Calculated properties

SrCuSi (P-6m2), pair: Cu Si | PET-MAD scaled to r²SCAN, in a cluster expansion on structures that the potential relaxed and DFT didn't | order–disorder temperature T$_{OD}$ from a cluster expansion fitted to ML-potential energies and scaled to DFT: 800 K | complete disordering temperature (MLIP-based cluster expansion, scaled to DFT): 890 K | antisite concentration at 1000 K from a DFT-scaled cluster expansion of a machine-learned potential: 49 % | ordering energy from an MLIP-based cluster expansion, scaled to DFT: 51 meV per atom
MgBCH (Pmn21), pair: B C | PET-MAD scaled to r²SCAN, in a cluster expansion on structures that the potential relaxed and DFT didn't (remark: or higher) | order–disorder temperature T$_{OD}$ from a cluster expansion fitted to ML-potential energies and scaled to DFT: 4000 K | complete disordering temperature (MLIP-based cluster expansion, scaled to DFT): 4000 K
CuSiZr (P4/nmm), pair: Cu Si | PET-MAD scaled to r²SCAN, in a cluster expansion on structures that the potential relaxed and DFT didn't (remark: or higher) | order–disorder temperature T$_{OD}$ from a cluster expansion fitted to ML-potential energies and scaled to DFT: 4000 K | complete disordering temperature (MLIP-based cluster expansion, scaled to DFT): 4000 K